## Cs3RbSe2 (P-4m2)
SevenNet-l3i5 (machine-learned potential) results
volume per atom: 49.9 Å^3/atom

## monoclinic WRe2S2Se4 (Cm, no. 8)
r2SCAN+D3(BJ) results
volume per atom: 19.7 Å^3/atom

## triclinic In4Hf2SiO12 (P1, no. 1)
r²SCAN results
CBM effective mass: 0.33 m₀

## trigonal Ta3W2CN4 (P3m1, no. 156)
r²SCAN results
volume per atom: 10.6 Å^3/atom

## monoclinic Ta4NbV3Fe4 (P2/m, no. 10)
PET-OMat-S (machine-learned potential) results
polycrystalline shear modulus in the Voigt-Reuss-Hill approximation: 65.30 GPa
VRH-averaged elastic modulus E: 175.8 GPa
Poisson's ratio (Voigt–Reuss–Hill average): 0.346
polycrystalline longitudinal sound velocity: 4.933 km s⁻¹
isotropic aggregate V_S: 2.391 km s⁻¹
θ_D^el: 328.4 K

## tetragonal La2Cr2CSi2 (I4/mmm, no. 139), at 2 GPa
vdW-DF3-opt2 results
electronic density of states near the Fermi level (within about 0.2 eV): 0.891 states/eV per atom

## trigonal MoSn2S2Se4 (P3m1, no. 156), at 3 GPa
HSE results
calculated band gap: 0.00 eV

## rhombohedral Fe3N2 (R-3c, no. 167), 120-degree spin ordering
AM05 results
electronic density of states near the Fermi level (within about 0.2 eV): 1.093 states/eV per atom
largest atomic spin magnetic moment: 0.569 μ_B
ΔE vs. the FM-start solution: 2.434 meV per Fe atom

## orthorhombic SnPtS2Te2 (Imm2, no. 44), uniaxially strained by +2% along [010], zero transverse strain
GGA-PBEsol results
electronic density of states near the Fermi level (within about 0.4 eV): 0.290 states/eV per atom
strain energy per atom: 1.499 meV per atom
uniaxial stress (tension positive): 0.968 GPa

## A15 Fe
PBEsol+DMFT results
long-time d-shell moment in the paramagnet (maximum over sites): 1.859 μ_B
maximum short-time (τ = 0) d-shell moment: 2.411 μ_B

## rhombohedral La2PbTiO6 (R3, no. 146)
LAK results
ΔE_f: -3.18 eV atom⁻¹

## Ag4Cu5 (I4/mmm)
r²SCAN results
ΔE_f: 0.05 eV atom⁻¹

## trigonal TiCuB (P-3m1, no. 164)
r²SCAN results
volume per atom: 11.6 Å^3/atom

## orthorhombic RbAu2PSe4 (I222, no. 23), under biaxial strain of +2.25% in the (001) plane, other dimensions fixed
DD-r2SCANH+SOC results
calculated band gap: 2.75 eV

## monoclinic C10H6Ga2F4N4 (C2/m, no. 12)
r2SCAN+rVV10 results
remark: doubtful: it includes the strain energy of another functional's geometry
ΔE_f: -0.39 eV atom⁻¹

## cubic double perovskite Ba2MgWO6
HSE results
strong-absorption onset (α = 10 μm⁻¹): 4.874 eV
reflectance at 589 nm: 13.12 %
optical constant n at 589 nm: 2.136
k (589 nm): 0.000
optical constant n at 193 nm: 1.762
k (193 nm): 1.376